Pr1 Rh1 Si1 (P4/nmm) (same cell size and shape as PrCoSi) was studied in DFT-HSE06, where its N(E) within ~0.2 eV of E$_F$ equals 0.560 states/eV per atom, its spin polarization around the Fermi energy equals 67.59 % and its highest spin magnetic moment among all atomic sites equals 2.063 μB.